First-principles data

When AlLaPtAu in R3m is calculated with PET-MAD-S 1.6 (machine-learned potential), the atomic volume is 21.6 Å³ per atom.

When CrAu2Pd in P4/mmm is calculated with BEEF-vdW, the near-Fermi-level density of states (DOS, window half-width ≈ 0.4 eV) is 0.710 states/eV per atom, the spin polarisation in the vicinity of the Fermi level is 71.71 % and the maximum spin magnetic moment on a single atom is 3.731 Bohr magnetons.

When La2PdCuGe2 in P-6m2 is calculated with HSE, the lowest zone-center optical phonon frequency (negative if imaginary) is 37.88 cm-1.

We ran HSE on RbKH2Cl4 in I422 and found that its theoretical energy gap is 6.77 eV.

Measurements on LiInS2 (Pna21) find a band gap of 3.57 eV (298 K). When chalcopyrite LiInS2 in I-42d is calculated with LDA, the theoretical energy gap is 2.15 eV.

We ran GGA-PBEsol on CsKSbF6 in P3m1 and found that its E_f is -2.53 eV atom⁻¹.

When Rb2CaThO4 in P2/m ((010) biaxial strain, ε = +1.2%) is calculated with r²SCAN, the atomic volume is 18.8 Å³ per atom.

When Cd3Hg3S2Se4 in P3m1 is calculated with WC, the theoretical energy gap is 0.00 eV.

We ran r²SCAN on LaAlSe2 in Pmn21 and found that its electron effective mass m* is 0.94 m0.

When KS8 in I-4m2 is calculated with MS-B86bl, the near-Fermi-level density of states (DOS, window half-width ≈ 0.2 eV) is 0.691 states/eV per atom.

As measured, PbZrO3 (Pbam) at ambient pressure has an electronic permittivity of 4.8 and a refractive index of 2.16 (at 589 nm, least principal value). When PbZrO3 in P21/m (at 8 gigapascals) is calculated with r²SCAN, the lowest zone-center optical phonon frequency (negative if imaginary) is 56.70 cm-1, the mean electronic dielectric constant ε∞ is 5.953 and the long-wavelength index of refraction (isotropic average) is 2.440.

When Sc2TeSe in P-6m2 (+1.5% uniaxial strain along [0001]) is calculated with PET-OMAD-S (machine-learned potential), the strain energy Es is 1.061 meV per atom and the tension-positive uniaxial stress is 1.006 GPa.

When MgCdSSe in P3m1 (at 1 gigapascals) is calculated with GGA-PBEsol (remark: without LO-TO splitting), the highest phonon wavenumber at q = 0 (without LO–TO splitting) is 331 cm-1.

When Cd3SbClI2 in Pm is calculated with GGA-PBEsol, the lowest zone-center optical phonon frequency (negative if imaginary) is 22.60 cm-1.

When MgCd3SeTe3 in R3m is calculated with vdW-DF-C09, the atomic volume is 32.7 Å³ per atom.

We ran N12 on AuAl in P-6m2 and found that its atomic volume is 18.2 Å³ per atom.